Sc-O bond breaking by F⁻(aq) in Sc2O3 modeled as a Sc(OH)2(H2O)-OSc(OH)2(H2O) cluster, 3 further explicit waters, etchant at 1 mol/L, an alternative to the lowest path found, a path on which the metal first binds the new group by PBE0-D3(BJ)/SMD//B3LYP-D4 (remark: this method missed its lab check; the metal has fewer neighbors than in many solids, so may react far more easily than its film; the metal may hold too few waters; ωB97M-V's barriers on metals are below measured ones; forms with a further bridge, which can be much lower, were left out) → overall free-energy barrier ΔG‡ (25 °C, largest climb from the reactants or any earlier minimum) 43.7 kJ mol⁻¹
cleavage of the Si–Si bond in the Si cluster model SiH(OH)2-SiH3 by aqueous F⁻, 3 further explicit waters, etchant at 1 mol/L, associative path by r2SCAN-D4/SMD//B3LYP-D4 (remark: this method missed its lab check) → overall free-energy barrier ΔG‡ (25 °C, largest climb from the reactants or any earlier minimum) 44.0 kJ mol⁻¹, base-10 logarithm of the per-bond Eyring rate in s⁻¹ at 25 °C and an etchant concentration of 1 mol L⁻¹ 5.1
cleavage of the Hf–O bond by aqueous HF2⁻ in the Hf(OH)3-OHf(OH)3 cluster model of HfO2, 3 further explicit waters, etchant at 1 mol/L, a path on which the metal first binds the new group by r2SCAN-D4/SMD//B3LYP-D4 (remark: this method missed its lab check; the metal has fewer neighbors than in many solids, so may react far more easily than its film; the metal may hold too few waters; ωB97M-V's barriers on metals are below measured ones; forms with a further bridge, which can be much lower, were left out) → overall free-energy barrier ΔG‡ (25 °C, largest climb from the reactants or any earlier minimum) 45.1 kJ mol⁻¹, base-10 logarithm of the per-bond Eyring rate in s⁻¹ at 25 °C and an etchant concentration of 1 mol L⁻¹ 4.9
aqueous cleavage of the Si-O bond of Si(OSiH3)(OH)2-OSiH3 (a cluster model of SiO2) by water (helped by acetic acid), 3 further explicit waters, etchant at 1 mol/L, associative path by PBE0-D3(BJ)/SMD//B3LYP-D4 (remark: this method missed its lab check) → overall free-energy barrier ΔG‡ (25 °C, largest climb from the reactants or any earlier minimum) 76.6 kJ mol⁻¹, base-10 logarithm of the per-bond Eyring rate in s⁻¹ at 25 °C and an etchant concentration of 1 mol L⁻¹ -0.6
Ge-O bond breaking by F⁻(aq) in GeO2 modeled as a Ge(OH)2F-OGe(OH)3 cluster, 3 further explicit waters, etchant at 1 mol/L, associative path by PBE0-D3(BJ)/SMD//B3LYP-D4 (remark: this method missed its lab check) → overall free-energy barrier ΔG‡ (25 °C, largest climb from the reactants or any earlier minimum) 53.7 kJ mol⁻¹, base-10 logarithm of the per-bond Eyring rate in s⁻¹ at 25 °C and an etchant concentration of 1 mol L⁻¹ 3.4
the aqueous cleavage of the Si-N bond of SiF3-NHSiH3 (a cluster model of silicon nitride) by acetic acid, 3 further explicit waters, etchant at 1 mol/L, an alternative to the lowest path found, associative path by ωB97M-V/SMD//B3LYP-D4 (remark: this method missed its lab check; rough, as a constrained structure stands in for a saddle; ωB97M-V's Si-N barriers are far below those from measured etch rates) → overall free-energy barrier ΔG‡ (25 °C, largest climb from the reactants or any earlier minimum) 48.0 kJ mol⁻¹
aqueous-phase Si–H bond scission by NH3 in the native silicon oxide model cluster Si(OSiH3)3-H, 3 further explicit waters, etchant at 1 mol/L, associative path by PBE0-D3(BJ)/SMD//B3LYP-D4 (remark: this method missed its lab check) → overall free-energy barrier ΔG‡ (25 °C, largest climb from the reactants or any earlier minimum) 127.8 kJ mol⁻¹, base-10 logarithm of the per-bond Eyring rate in s⁻¹ at 25 °C and an etchant concentration of 1 mol L⁻¹ -9.6
aqueous cleavage of the Si-C bond of Si(OH)3-CH2SiH3 (a cluster model of SiC or SiCO) by two HF, 3 further explicit waters, etchant at 1 mol/L, its parts already together, an alternative to the lowest path found, dissociative path by LC-ωPBE-D3(BJ)/SMD//B3LYP-D4 (remark: this method missed its lab check; rough, as a constrained structure stands in for a saddle) → overall free-energy barrier ΔG‡ (25 °C, largest climb from the reactants or any earlier minimum) 165.3 kJ mol⁻¹
the aqueous cleavage of the Si-Si bond of Si(SiH3)3-SiH3 (a cluster model of silicon) by HF, 3 further explicit waters, etchant at 1 mol/L, an alternative to the lowest path found, direct path with no adduct by ωB97M-V/SMD//B3LYP-D4 (remark: this method missed its lab check) → overall free-energy barrier ΔG‡ (25 °C, largest climb from the reactants or any earlier minimum) 148.6 kJ mol⁻¹
the aqueous cleavage of the Si-Ge bond of SiH(OH)2-GeH3 (a cluster model of SiGe) by water, 3 further explicit waters, in pure water, associative path by LC-ωPBE-D3(BJ)/SMD//B3LYP-D4 (remark: this method missed its lab check; a lower path may exist; ωB97M-V's barriers for Ge and SiGe are far above those from measured etch rates) → overall free-energy barrier ΔG‡ (25 °C, largest climb from the reactants or any earlier minimum) 92.8 kJ mol⁻¹, log10 of the reaction rate per bond in 1/s from the Eyring equation for pure water at 25 °C -3.5
Ge(SiH3)F2-H + OH⁻ (aqueous Ge-H cleavage, SiGe cluster model), 3 further explicit waters, etchant at 1 mol/L, associative path by LC-ωPBE-D3(BJ)/SMD//B3LYP-D4 (remark: this method missed its lab check; rough, as its top isn't a saddle; ωB97M-V's barriers for Ge and SiGe are far above those from measured etch rates) → overall free-energy barrier ΔG‡ (25 °C, largest climb from the reactants or any earlier minimum) 135.3 kJ mol⁻¹, base-10 logarithm of the per-bond Eyring rate in s⁻¹ at 25 °C and an etchant concentration of 1 mol L⁻¹ -10.9
Ge-H scission by F⁻(aq) (SiGe model cluster: GeH(SiH3)2-H), 3 further explicit waters, etchant at 1 mol/L, direct path with no adduct by DLPNO-CCSD(T)/CBS//B3LYP-D4 plus ωB97M-V/SMD solvation (remark: this method missed its lab check; ωB97M-V's barriers for Ge and SiGe are far above those from measured etch rates) → overall free-energy barrier ΔG‡ (25 °C, largest climb from the reactants or any earlier minimum) 201.1 kJ mol⁻¹, base-10 logarithm of the per-bond Eyring rate in s⁻¹ at 25 °C and an etchant concentration of 1 mol L⁻¹ -22.4
aqueous cleavage of the In-O bond of [In(OH)3-OSi(OH)3]⁻ (a cluster model of a silicate of In) by F⁻, 3 further explicit waters, etchant at 1 mol/L, a path on which the metal first binds the new group by r2SCAN-D4/SMD//B3LYP-D4 (remark: this method missed its lab check; continuum solvation is poor at so high a charge; the metal has fewer neighbors than in many solids, so may react far more easily than its film; the metal may hold too few waters; ωB97M-V's barriers on metals are below measured ones; forms with a further bridge, which can be much lower, were left out) → overall free-energy barrier ΔG‡ (25 °C, largest climb from the reactants or any earlier minimum) 26.6 kJ mol⁻¹, base-10 logarithm of the per-bond Eyring rate in s⁻¹ at 25 °C and an etchant concentration of 1 mol L⁻¹ 8.1
the aqueous cleavage of the Si-N bond of Si(OH)3-N(SiH3)2 (a cluster model of silicon nitride) by F⁻, 3 further explicit waters, etchant at 1 mol/L, an alternative to the lowest path found, associative path by ωB97M-V/SMD//B3LYP-D4 (remark: this method missed its lab check; ωB97M-V's Si-N barriers are far below those from measured etch rates) → overall free-energy barrier ΔG‡ (25 °C, largest climb from the reactants or any earlier minimum) 85.7 kJ mol⁻¹
aqueous oxidation of the Si-Si bond of SiF-Si under the dimer of a nine-atom cage cut from Si(100) and capped with H (a cluster model of silicon) by peracetic acid, 3 further explicit waters, etchant at 1 mol/L, multistep oxidation by r2SCAN-D4/SMD//B3LYP-D4 (remark: this method missed its lab check) → overall free-energy barrier ΔG‡ (25 °C, largest climb from the reactants or any earlier minimum) 58.6 kJ mol⁻¹, base-10 logarithm of the per-bond Eyring rate in s⁻¹ at 25 °C and an etchant concentration of 1 mol L⁻¹ 2.5
the aqueous cleavage of the Y-O bond of YF2(H2O)-OY(OH)2(H2O) (a cluster model of Y2O3) by HF, 3 further explicit waters, etchant at 1 mol/L, a path on which the metal first binds the new group by PBE0-D3(BJ)/SMD//B3LYP-D4 (remark: this method missed its lab check; the metal has fewer neighbors than in many solids, so may react far more easily than its film; the metal may hold too few waters; ωB97M-V's barriers on metals are below measured ones; forms with a further bridge, which can be much lower, were left out) → overall free-energy barrier ΔG‡ (25 °C, largest climb from the reactants or any earlier minimum) 37.3 kJ mol⁻¹, base-10 logarithm of the per-bond Eyring rate in s⁻¹ at 25 °C and an etchant concentration of 1 mol L⁻¹ 6.3
aqueous cleavage of the Ti-N bond of Ti(OH)3-NHTi(OH)3 (a cluster model of the oxidised surface of a nitride of Ti) by two HF, 3 further explicit waters, etchant at 1 mol/L, its parts already together, a path on which the metal first binds the new group by LC-ωPBE-D3(BJ)/SMD//B3LYP-D4 (remark: this method missed its lab check; rough, as its top isn't a saddle; the metal has fewer neighbors than in many solids, so may react far more easily than its film; the metal may hold too few waters; ωB97M-V's barriers on metals are below measured ones; forms with a further bridge, which can be much lower, were left out) → overall free-energy barrier ΔG‡ (25 °C, largest climb from the reactants or any earlier minimum) 44.3 kJ mol⁻¹, log10 of the Eyring rate constant per bond (s⁻¹) at 25 °C and 1 M preassociated etchant 5.0
aqueous cleavage of the Si-O bond of Si(CH3)-O at a corner of the cage Si4O6, whose other corners bear H (a cluster model of a low-k organosilicate) by OH⁻, 3 further explicit waters, etchant at 1 mol/L, associative path by r2SCAN-D4/SMD//B3LYP-D4 (remark: this method missed its lab check) → overall free-energy barrier ΔG‡ (25 °C, largest climb from the reactants or any earlier minimum) 47.9 kJ mol⁻¹, base-10 logarithm of the per-bond Eyring rate in s⁻¹ at 25 °C and an etchant concentration of 1 mol L⁻¹ 4.4
cleavage of the Sn–O bond in the tin-oxo resist model cluster Sn(CH3)(OH)2-OSn(OH)2CH3 by aqueous H3PO4, 3 further explicit waters, etchant at 1 mol/L, an alternative to the lowest path found, a path on which the metal first binds the new group by LC-ωPBE-D3(BJ)/SMD//B3LYP-D4 (remark: this method missed its lab check; rough, as a constrained structure stands in for a saddle; the metal has fewer neighbors than in many solids, so may react far more easily than its film; the metal may hold too few waters; ωB97M-V's barriers on metals are below measured ones; forms with a further bridge, which can be much lower, were left out) → overall free-energy barrier ΔG‡ (25 °C, largest climb from the reactants or any earlier minimum) 33.2 kJ mol⁻¹
NH3-facilitated splitting of the Si–N linkage of Si(NH2)3-NH2 (a molecular model of silicon nitride) by water in aqueous media, 3 further explicit waters, etchant at 1 mol/L, associative path by r2SCAN-D4/SMD//B3LYP-D4 (remark: this method missed its lab check; ωB97M-V's Si-N barriers are far below those from measured etch rates) → overall free-energy barrier ΔG‡ (25 °C, largest climb from the reactants or any earlier minimum) 51.9 kJ mol⁻¹, base-10 logarithm of the per-bond Eyring rate in s⁻¹ at 25 °C and an etchant concentration of 1 mol L⁻¹ 3.7
cleavage of the Ge–Si bond by aqueous OH⁻ in the GeH(GeH3)(SiH3)-SiH3 cluster model of SiGe, 3 further explicit waters, etchant at 1 mol/L, direct path with no adduct by ωB97M-V/C-PCM//B3LYP-D4 (remark: this method missed its lab check; ωB97M-V's barriers for Ge and SiGe are far above those from measured etch rates) → overall free-energy barrier ΔG‡ (25 °C, largest climb from the reactants or any earlier minimum) 123.7 kJ mol⁻¹, base-10 logarithm of the per-bond Eyring rate in s⁻¹ at 25 °C and an etchant concentration of 1 mol L⁻¹ -8.9
aqueous oxidation of the Si-Si bond of SiH2(OH)-SiH2CH3 (a cluster model of carbon-doped silicon) by H2O2, 3 further explicit waters, etchant at 1 mol/L, multistep oxidation by DLPNO-CCSD(T)/CBS//B3LYP-D4 plus ωB97M-V/SMD solvation (remark: this method missed its lab check) → overall free-energy barrier ΔG‡ (25 °C, largest climb from the reactants or any earlier minimum) 114.8 kJ mol⁻¹, base-10 logarithm of the per-bond Eyring rate in s⁻¹ at 25 °C and an etchant concentration of 1 mol L⁻¹ -7.3
aqueous-phase reaction in which the HO2⁻ anion oxidizes the Si-H bond of a Si(SiH3)3-H cluster used to model silicon, 3 further explicit waters, etchant at 1 mol/L, multistep oxidation by ωB97M-V/SMD//B3LYP-D4 (remark: this method missed its lab check; probably too high, as this functional overestimates saddles with a long O-O bond) → overall free-energy barrier ΔG‡ (25 °C, largest climb from the reactants or any earlier minimum) 91.0 kJ mol⁻¹, base-10 logarithm of the per-bond Eyring rate in s⁻¹ at 25 °C and an etchant concentration of 1 mol L⁻¹ -3.1, log10 of the dilute-limit bimolecular TST rate constant per bond in M⁻¹ s⁻¹ at 25 °C -3.1
Si-O bond-breaking reaction in wet etching of borosilicate glass (modeled as a SiF3-OB(OH)2 cluster) by aqueous HF2⁻, 3 further explicit waters, etchant at 1 mol/L, an alternative to the lowest path found, associative path by ωB97M-V/SMD//B3LYP-D4 (remark: this method missed its lab check; rough, as a constrained structure stands in for a saddle) → overall free-energy barrier ΔG‡ (25 °C, largest climb from the reactants or any earlier minimum) 19.4 kJ mol⁻¹
aqueous reaction of HCl with Si(NHSiH3)2(OH)–NHSiH3 (a molecular model of silicon nitride) to cleave the Si–N linkage, 3 further explicit waters, etchant at 1 mol/L, its parts already together, an alternative to the lowest path found, direct path with no adduct by PBE0-D3(BJ)/SMD//B3LYP-D4 (remark: this method missed its lab check; ωB97M-V's Si-N barriers are far below those from measured etch rates) → overall free-energy barrier ΔG‡ (25 °C, largest climb from the reactants or any earlier minimum) 54.6 kJ mol⁻¹
the aqueous cleavage of the Si-O bond of Si(CH3)(OH)2-OSi(OH)3 (a cluster model of a low-k organosilicate) by HF, 3 further explicit waters, etchant at 1 mol/L, an alternative to the lowest path found, associative path by ωB97M-V/C-PCM//B3LYP-D4 (remark: this method missed its lab check) → overall free-energy barrier ΔG‡ (25 °C, largest climb from the reactants or any earlier minimum) 83.8 kJ mol⁻¹
Si–O bond cleavage in Si(OH)2F-OSiH3 (SiO2 cluster model) by acetic acid in aqueous solution, 3 further explicit waters, etchant at 1 mol/L, associative path by PBE0-D3(BJ)/SMD//B3LYP-D4 (remark: this method missed its lab check) → overall free-energy barrier ΔG‡ (25 °C, largest climb from the reactants or any earlier minimum) 79.8 kJ mol⁻¹, base-10 logarithm of the per-bond Eyring rate in s⁻¹ at 25 °C and an etchant concentration of 1 mol L⁻¹ -1.2
the aqueous cleavage of the Ga-Sb bond of GaCl2(H2O)-SbH2 (a cluster model of GaSb) by HF, 3 further explicit waters, etchant at 1 mol/L, a path on which the metal first binds the new group by ωB97M-V/C-PCM//B3LYP-D4 (remark: this method missed its lab check; the metal has fewer neighbors than in many solids, so may react far more easily than its film; the metal may hold too few waters; ωB97M-V's barriers on metals are below measured ones) → overall free-energy barrier ΔG‡ (25 °C, largest climb from the reactants or any earlier minimum) 90.9 kJ mol⁻¹, base-10 logarithm of the per-bond Eyring rate in s⁻¹ at 25 °C and an etchant concentration of 1 mol L⁻¹ -3.1
the aqueous cleavage of the Ga-As bond of Ga(OH)2(H2O)-AsH2 (a cluster model of GaAs) by OH⁻, 2 further explicit waters, etchant at 1 mol/L, an alternative to the lowest path found, hydrolysis by ωB97M-V/SMD//B3LYP-D4 (remark: this method missed its lab check; the metal has fewer neighbors than in many solids, so may react far more easily than its film; the metal may hold too few waters; ωB97M-V's barriers on metals are below measured ones) → overall free-energy barrier ΔG‡ (25 °C, largest climb from the reactants or any earlier minimum) 119.0 kJ mol⁻¹
the aqueous cleavage of the Si-O bond of Si(OH)3-OPO(OH)2 (a cluster model of phosphosilicate glass) by H3PO4, 3 further explicit waters, etchant at 1 mol/L, associative path by r2SCAN-D4/SMD//B3LYP-D4 (remark: this method missed its lab check) → overall free-energy barrier ΔG‡ (25 °C, largest climb from the reactants or any earlier minimum) 33.1 kJ mol⁻¹, base-10 logarithm of the per-bond Eyring rate in s⁻¹ at 25 °C and an etchant concentration of 1 mol L⁻¹ 7.0
aqueous oxidation of the Si-C bond of SiF3-CH3 (a cluster model of a low-k organosilicate) by peracetic acid, 3 further explicit waters, etchant at 1 mol/L, an alternative to the lowest path found, multistep oxidation by PBE0-D3(BJ)/SMD//B3LYP-D4 (remark: this method missed its lab check) → overall free-energy barrier ΔG‡ (25 °C, largest climb from the reactants or any earlier minimum) 114.5 kJ mol⁻¹
breaking of the Si-C bond in a cluster model of SiC or SiCO, SiF3-CH2SiH3, through acid hydrolysis with H3O⁺ in water, 3 further explicit waters, etchant at 1 mol/L, an alternative to the lowest path found, associative path by ωB97M-V/C-PCM//B3LYP-D4 (remark: this method missed its lab check; probably too high, as the hydronium must stay beside the bond) → overall free-energy barrier ΔG‡ (25 °C, largest climb from the reactants or any earlier minimum) 199.6 kJ mol⁻¹